First-principles data

Within r2SCAN meta-GGA, an ordered alloy with Sn on 1 of 8 Al sites in AlN (P63mc) (wurtzite structure, neutral Al7SnN8 cell of symmetry P3m1, in tension along [0001], other stresses relaxed) (remark: run without spin, though a magnetic state lies lower at the highest stress) is found to have a strain energy (at 1% tensile strain) of 1.0 meV/atom, a strain energy (at 2.5% tensile strain) of 6.5 meV/atom, a strain energy (at 5% tensile strain) of 26.1 meV/atom, a strain energy (at 7.5% tensile strain) of 58.1 meV/atom, a strain energy (at 10% tensile strain) of 100.5 meV/atom and a strain energy (at 11.2% tensile strain) of 124.5 meV/atom.

the Cl-loss channel forming SF₃⁻ in DEA to gaseous SF₃Cl was studied in PBE0-D3(BJ)//ωB97X-D3(BJ) (remark: not checked against measurements), where its thermochemical threshold energy at 0 K equals -0.42 eV.

An O atom (neighbours Ga at 1.84 Å (which has 4 O), Zn at 1.95 Å (4 O), In at 2.19 Å (6 O); 3.5 Å from the defect) at an O vacancy holding one H (charge -1; as H on metal; the missing O was bonded to 1 In, 1 Ga and 2 Zn; nearest metals In at 1.9 Å, Ga at 1.9 Å, Zn at 2.4 Å, Zn at 2.4 Å and Zn at 3.4 Å) in amorphous In-Ga-Zn oxide (In:Ga:Zn = 2:1:3) was studied in r2SCAN meta-GGA (remark: such values missed their lab check; a learned potential made the glass; it may ionize in a larger cell; metals trap two of the electrons, and in HSE06 such forms are almost never as stable as charge +1), where its quadrupole coupling C_Q of ¹⁷O equals 4.08 MHz and its field-gradient asymmetry η equals 0.63.

the gas-phase reaction In(OMe)3 → InH(OMe)2 + HCHO was studied in r2SCAN-D4//PBE0-D3(BJ) (remark: not checked against measurements), where its activation enthalpy at 298 K (one step) equals 119.6 kJ/mol.

Within r2SCAN meta-GGA, Ni(In) in w-InN is found to have a unpaired electrons (charge +3) of 0.0, a unpaired electrons (charge 0) of 3 and a local moment on the Ni atom (charge 0, in its PAW sphere) of 1.76 μB.

gaseous ZrO (name: zirconium monoxide) was studied in CCSD(T)//ωB97X-D3(BJ) (remark: a ground state's spin is unsure), where its adiabatic ionization energy equals 6.89 eV.

LaAlO₃ with the perovskite structure (epitaxial (111) film, -2% in-plane biaxial strain, C2/m symmetry) was studied in r2SCAN+rVV10 (remark: not checked against measurements; its symmetry isn't settled), where its mean bond length of La equals 2.627 Å, its shortest bond of La equals 2.512 Å, its effective coordination number of La equals 11.5, its largest displacement of La from its ideal site equals 0.01 Å, its mean bond length of Al equals 1.876 Å and its shortest bond of Al equals 1.871 Å.

A Ga atom (bonded to 4 O; 2.95 Å from the defect) at an O vacancy holding two H (charge 0; as two H on metals; the missing O was bonded to 1 In, 1 Ga and 2 Zn; nearest metals In at 1.9 Å, Zn at 2.4 Å, Zn at 2.4 Å, Ga at 2.7 Å and Zn at 3.4 Å) in a-InGaZnO (In:Ga:Zn = 1:1:2) was studied in HSE06 on r2SCAN geometries (remark: such values missed their lab check; a learned potential made the glass; includes a lasting rearrangement of the glass; the sign means little, as η is near 1), where its quadrupole coupling C_Q of ⁷¹Ga equals 12.6 MHz.

Within RPBE//r2SCAN+rVV10, the etch step (*O)3Si(OH) + H2O(g) + H2O(g) → (*O)2Si(OH)2 + *OH + H2O(g) (H2O breaking the Si-O back bond, with a second H2O as the proton's relay) on a-SiO₂, surface OH number density = 4.1 per nm² (at one SiO₄ unit with initial-state Si–O distances of 1.59, 1.61, 1.64 and 1.65 Å, lateral cell area 1.45 nm²) (remark: not checked against measurements; one patch of a glass that a learned potential made; one site of one small amorphous model; the surface is metastable, as it has a lower form) is found to have a co-adsorption energy of both molecules before reaction (negative if bound) of -0.79 eV, a reaction energy (from the separated reactants to the separated products) of -0.84 eV, a reaction energy (from the separated reactants to the separated products, at the best site found) of -1.05 eV and a reaction energy (from the separated reactants to the adsorbed products, before desorption) of -1.09 eV.

the aqueous cleavage of the Si-H bond of Si(OH)F2-H by HF2⁻ (3 further explicit waters, etchant at 1 mol/L, an alternative to the lowest path found, associative path) was studied in r2SCAN-D4/SMD//B3LYP-D4 (remark: this method missed its lab check), where its Gibbs energy barrier at 25 °C (largest rise from the reactants or any minimum reached first) equals 41.7 kJ/mol.

Within r2SCAN+rVV10, the reaction Hf-N-H* + WF6 → Hf-N-WF5* + HF (next cycle's ligand exchange; following N-H* + HfCl4 → N-HfCl3* + HCl and then N-HfCl3* + NH3 → N-HfCl2(NH2)* + HCl and then N-HfCl2(NH2)* + NH3 → N-HfCl(NH2)2* + HCl and then N-HfCl(NH2)2* + NH3 → N-Hf(NH2)3* + HCl; the grafted Hf is bonded to one N and two NH2 of the surface) on β-phase Si₃N₄(0001) with surface group densities of 6.0 nm⁻² (NH₂) and 6.0 nm⁻² (NH) (1.50 nm² surface cell) is found to have a zero-point correction to the adsorption energy before reaction of 0.10 eV.

N on O's site in a stack of monoclinic HfO2(010) between Mo(110) electrodes with 5.6 more O per nm² (1.7 Å from the electrode's outer plane at interface 1, at a site bonded to 2 Hf + 1 Mo, 9.4×10¹³ per cm²) was studied in HSE06 hybrid DFT (remark: one site in one model; only its sign was checked against measurements), where its shift of the electron barrier (positive if the effective work function rises) equals 0.05 eV.

Within DFT (PBEsol), tetragonal ZrO₂ (P4₂/nmc) (tetragonal structure, in shear on (011) along [100], other stresses relaxed) (remark: not checked against measurements) is found to have an engineering shear strain at the peak stress of 3.5 %.

Crᵢ in sapphire (Al₂O₃) was studied in r2SCAN meta-GGA, where its Bader charge of the Cr atom (defect charge +2) equals 1.19 e, its Bader charge of the Cr atom (defect charge +1) equals 0.67 e and its Bader charge of the Cr atom (defect charge 0) equals 0.12 e.

Within scalar-relativistic r2SCAN, a pair of neutral Na and Ru atoms in vacuum (lowest-lying state found, classical elastic scattering, repulsive part of the interaction, Na initially at rest, vs. Ru lab kinetic energy) (remark: not checked against measurements) is found to have a nuclear stopping cross section (at 540 eV) of 553 eV Å², a nuclear stopping cross section (at 1619 eV) of 959 eV Å², a nuclear stopping cross section (at 5396 eV) of 1580 eV Å² and a nuclear stopping cross section (at 16189 eV) of 2240 eV Å².

the aqueous oxidation of the Si-Si bond of SiH(SiH3)F-SiH3 (a cluster model of silicon) by HO2⁻ (3 further explicit waters, etchant at 1 mol/L, multistep oxidation) was studied in ωB97M-V/SMD//B3LYP-D4 (remark: this method missed its lab check), where its electronic energy of the fourth transition state relative to the separated reactants (Si-O forms, Si-Si breaks, O-O breaks and H transfer) equals -60.3 kJ/mol and its electronic energy of the product complex relative to the separated reactants equals -623.3 kJ/mol.

A surface Pt atom (bonded to 9 Pt; 1.3 Å below the surface's top heavy atom; one of 4 alike) of Pt(111), with a quarter layer of O in fcc hollows (2×2) was studied in r2SCAN+rVV10, where its shortest bond length Pt-Pt equals 2.75 Å and its longest bond length Pt-Pt equals 2.78 Å.

the reaction TaH2Cp2* → TaHCp2* + H* on Si-terminated TaSi2(10-12) was studied in harmonic transition-state theory on rev-vdW-DF2 (remark: this method missed its lab check on barriers; the barrier may be too low, as DFT didn't follow the whole path; the barrier may be far too high, as the path may not begin at the reactant's lowest pose), where its log10 of the forward rate constant in s⁻¹ (200 °C) equals 4.8, its log10 of the forward rate constant in s⁻¹ (300 °C) equals 6.3, its log10 of the forward rate constant in s⁻¹ (400 °C) equals 7.4 and its log10 of the backward rate constant in s⁻¹ (300 °C, per site at unit coverages) equals 6.6.

Within r2SCAN meta-GGA, S on Si's site next to interstitial Ni in diamond cubic Si (Fd-3m) (net spin 0 μB at charge 0 and 1 μB at charge -1, in a metastable form at charge 0) (remark: it has rearranged away from the named sites; such energies were too low in their lab check) is found to have a vertical emission energy if radiative (electron capture at charge 0) of 0.15 eV, a vertical photoionization energy (electron release from charge -1) of 0.31 eV, a vertical emission energy if radiative (hole capture at charge -1) of 0.46 eV and a vertical photoionization energy (hole release from charge 0) of 0.63 eV.

lone gold adatom on suspended monolayer 1H-WSe₂ with one oxygen dopant replacing an Se atom of the upper face (as adsorbed, incident from above, supercell with 81 atoms in the sheet) was studied in HSE06+rVV10 on r2SCAN+rVV10 geometries, where its highest filled level relative to the vacuum (on the atom's side) equals -5.14 eV and its lowest empty level relative to the vacuum (on the atom's side) equals -4.19 eV.

Within rev-vdW-DF2, SiH₃OH adsorbed on the Mo(321) surface (remark: this method missed its lab check on binding energies; some starts fell apart, so it may be short-lived) is found to have a harmonic free energy of adsorption at 10 Pa (200 °C) of -1.08 eV, a harmonic free energy of adsorption at 10 Pa (300 °C) of -0.80 eV and a harmonic free energy of adsorption at 10 Pa (400 °C) of -0.53 eV.

Within PBEsol on r2SCAN geometries, a single Ru interstitial in amorphous SiOₓ, x = 1.5 (charge state q = +1, electron chemical potential at midgap, average over the cells' most stable sites) (remark: not checked against measurements; the glass is a bond-switching model) is found to have a solution energy (against bulk Ru) of 2.62 eV and a solution energy (against a free Ru atom) of -5.15 eV.

the reaction [In(C₂H₃O₂)(H₂O)₅]²⁺ ⇌ [In(C₂H₃O₂)(OH)(H₂O)₄]⁺ + H⁺ in aqueous solution (ligand, in any protonation state: acetate) was studied in r2SCAN-D4/SMD//B3LYP-D4 with no outer waters and a literature proton hydration energy (remark: the same calculation in ωB97M-V/SMD missed its lab check; the method's mean absolute error on like measurements is 4.0 log units), where its pKa at 25 °C equals 1.2.

the gas-phase DEA channel SiH₃(NiPr₂) + e⁻ → SiH₃ + NiPr₂⁻ was studied in PBE0-D3(BJ)//ωB97X-D3(BJ) (remark: not checked against measurements), where its thermochemical threshold energy at 0 K equals 2.91 eV.

Pyridine adsorbed on Cu₂O(100) with a bridging OH density of 5.6 nm⁻², as a model of the native oxide on Cu (1.43 nm² supercell) was studied in rev-vdW-DF2//r2SCAN+rVV10 (remark: not checked against measurements), where its molecular adsorption energy (negative if bound) equals -0.65 eV.

Within r2SCAN on HSE06 geometries, V(Hf) in m-HfO₂ (charge +1, spin 1/2, about C1 symmetry, nucleus: O with 3 Hf at 2.08 to 2.19 Å and 1 O at 2.19 Å, 2.19 Å from the atom with the most spin) (remark: a lower, rearranged state exists; the state is in doubt) is found to have a quadrupole coupling eQVzz/h of ¹⁷O of -5.15 MHz and a net spin on the atom (in its Voronoi cell) of 0.300 electrons.

polar orthorhombic (Pca21) HfO₂ with Sm on 12.5% of the cation sites and compensating vacancies on 3.12% of the O sites (zero pressure, single Hf₂₈Sm₄O₆₂ SQS realization, uniform (no nucleation or domain walls) switching via Pbcm with through-plane O displacement past the cations) was studied in DFT-LDA (remark: the same calculation in r2SCAN+rVV10 missed its lab check; real films switch at far lower fields), where its intrinsic coercive field from the path's steepest slope (forward) equals 21.8 MV/cm and its intrinsic coercive field from the path's steepest slope (backward) equals 30.5 MV/cm.

Within rev-vdW-DF2//r2SCAN+rVV10, the reaction RuO4 → RuO3* + O* at a full inhibitor layer of iodoethane (bound by EtI → C2H5* + I*; 2.7 per nm²), less one molecule per cell, on clean (111) surface of copper (1.48 nm² supercell) (remark: not checked against measurements) is found to have a transition-state energy (relative to the separated reactants) of -2.03 eV, an activation barrier (from the adsorbed state) of 0.71 eV, a shift of the transition-state energy by the inhibitor (inhibited less uninhibited surface, each at its best site) of -0.23 eV and a reaction energy (from the separated reactants to the adsorbed products) of -2.27 eV.

Within PBEsol + SOC + Landauer transport, the Σ3 (55-7)/(-1-13)[1-10] asymmetric tilt grain boundary in fcc Au (remark: the same calculation in r2SCAN missed its lab check; a lower structure may exist; may depend on the cell's size) is found to have a specific resistance of 0.285 fΩ m², a mean electron reflection probability (incident from the (55-7) grain) of 18.4 %, a mean electron reflection probability (incident from the (-1-13) grain) of 21.1 % and a Landauer conductance per area of 0.6922 ×10¹⁵ S/m².

the gas-phase silylation Ru(C2H5)Cp(CO)2 + SiHCl3 → Ru(SiCl3)Cp(CO)2 + C2H6 was studied in PW6B95-D3(BJ)//ωB97X-D3(BJ) (remark: not checked against measurements), where its reaction enthalpy at 298 K equals -165.6 kJ/mol.

an unsupported orthorhombic TiO₂(110) film (α-PbO₂ type, Pbcn, 6 cation layers) (indexing cell: 4.5 × 5.5 × 4.9 Å, adsorbates: none) was studied in r2SCAN+rVV10 (remark: not checked against measurements; the k-mesh can miss a band edge), where its ionisation energy (mean of both faces) equals 7.50 eV, its electron affinity (mean of both faces) equals 4.46 eV and its theoretical band gap (counting any surface states) equals 3.05 eV.

Within rev-vdW-DF2, CH₃O(ads) → HCHO(ads) + H(ads) on HfSi(210) (Si termination, b < c < a setting) (remark: not checked against measurements) is found to have a reaction energy (each species adsorbed separately) of 0.56 eV.